Ba2InReO6 (Fm-3m) was studied in HSE06, where its computed least direct gap equals 1.40 eV.
CsK2HgF6 (P21/c) was studied in HSE06, where its computed least direct gap equals 1.66 eV and its computed band gap with spin-orbit coupling equals 1.69 eV.
C11H10BrF3N2O3S (P-1) was studied in r2SCAN+rVV10, where its computed least direct gap equals 3.81 eV.
Within HSE06, Mn2HfS4 (P4122) is found to have a computed least direct gap of 1.70 eV and a computed band gap with spin-orbit coupling of 1.39 eV.
Within HSE06, RaCeCl4 (C2/c) is found to have a computed least direct gap of 1.01 eV.
Na2Li3CuO4 (C2/m) was studied in HSE06, where its computed least direct gap equals 3.14 eV and its computed band gap with spin-orbit coupling equals 2.58 eV.
Rb3K3CaBr8 (R-3m) was studied in HSE06, where its computed least direct gap equals 5.68 eV, its computed band gap with spin-orbit coupling equals 5.50 eV and its computed least direct gap with spin-orbit coupling equals 5.50 eV.
Within HSE06, SrGeN2 (I-42d) is found to have a computed least direct gap of 3.91 eV and a computed band gap with spin-orbit coupling of 3.91 eV.
Hg2SnSe4 (I-42m) was studied in r2SCAN+rVV10, where its computed least direct gap equals 0.62 eV and its computed band gap with spin-orbit coupling equals 0.51 eV.
Within HSE06, CsMgZnF6 (Imma) is found to have a computed least direct gap of 0.54 eV.
Within r2SCAN+rVV10, Y3Ag3TiSe8 (R-3m) is found to have a computed least direct gap of 0.73 eV.
ZnTiAs2O6 (Pm) was studied in HSE06, where its computed least direct gap equals 4.21 eV and its computed band gap with spin-orbit coupling equals 4.06 eV.
Within r2SCAN+rVV10, C14H10F2O4S2 (P-1) is found to have a computed least direct gap of 2.59 eV.
Na3Tl3PuBr8 (R-3m) was studied in HSE06, where its computed least direct gap equals 0.47 eV.
Within r2SCAN+U, LaMnF5 (C2/c) is found to have a computed least direct gap of 4.35 eV.
Within HSE06, C18H10F12I2N2 (P-1) is found to have a computed least direct gap of 3.52 eV, a computed band gap with spin-orbit coupling of 3.52 eV and a computed least direct gap with spin-orbit coupling of 3.52 eV.